Simulation summary

PBEsol predicts that Na substituting for K in K2SbNbO6 (Pmm2) (1 in 8) has a substitution energy of 0.3 eV.